CsCl-type LuCd in Pm-3m, no. 221, at the r2SCAN equilibrium geometry by r2SCAN + spin-orbit coupling → ρ₀λ product (constant mean free path approximation) 12.5 ×10⁻¹⁶ Ω m²
O vacancy near the amorphous Al₂O₃/amorphous In₃GaZn₂O₈ interface, 0.4 Å into the amorphous Al2O3 from interface 2, total charge +2, reaction: H in the O vacancy + H on a nearby anion → the vacancy + H2 by HSE06 + transition-state theory with a kT/h prefactor (remark: one path at one site in one model; not checked against measurements) → log10 of the zero-point-energy-corrected forward reaction frequency in Hz (s⁻¹) at 125 °C 4.4, log10 of the zero-point-energy-corrected forward reaction frequency in Hz (s⁻¹) at 400 °C 8.1, log10 of the ZPE-corrected reverse rate constant in s⁻¹ at 125 °C 9.4, log10 of the ZPE-corrected reverse rate constant in s⁻¹ at 400 °C 11.1